crystal, case, method, remark, result
luzonite-type AlGa3As4, "substitutional Cd impurity at the Al site (Cd_Al), atomically ordered alloy, growth limit most favourable to defect formation, cadmium and aluminum chemical potentials of -0.23 and -1.15 eV, respectively, measured from the elements", r²SCAN with HSE06 band edges, not checked against measurements, defect formation energy at the valence band maximum (q = 0) 0.99 eV; defect formation energy at the valence band maximum (q = -1) 1.13 eV; formation energy with the Fermi level at midgap 0.29 eV
OH-terminated α-cristobalite SiO2(101) bearing 4.9 single Si–OH groups per square nanometer, "O atom (in C12H14O3Y; bonded to O and C; one of 2 alike) of the adsorbed product of the step O-Y(MeCp)2* + O3 → O-Y(MeCp)(MeCpO3)* (earlier: Y(MeCp)3 binds at O-H and loses MeCp as MeCpH), 0.61 nm⁻² coverage", HSE06 ΔSCF on r²SCAN+rVV10 geometries, "not checked against measurements; the product may have lower forms; less sure, as electrons probably drifted into a level that the hole pulls down", O 1s core-electron binding energy shift (ΔCEBE) relative to O bound to O in an isolated O3 molecule -2.91 eV
amorphous Al2O3 with 7.2 OH groups/nm², "surface O atom (bonded to 3 Al; accepting an H bond from O; 2.9 Å below the adsorbate-free surface's top heavy atom) beside intact adsorbed W(CO)6, 0.90 nm⁻² coverage", r²SCAN+rVV10, "one small patch, and a learned potential made the glass; the surface is metastable, as it has a lower form; a bond of the surface opens", minimum O–Al bond length 1.78 angstrom; maximum O–Al bond length 1.99 angstrom; H-to-acceptor distance in the hydrogen bond received from oxygen 1.54 angstrom
Cr(CO)5 + H2O⁺ product channel in the gas-phase dissociation of Cr(CO)5(OH2)⁺, -, ωB97M-V//ωB97X-D3(BJ), not checked against measurements; far from the other functionals; the double hybrid and the other functionals disagree, reaction energy for dissociation at 0 K 6.40 eV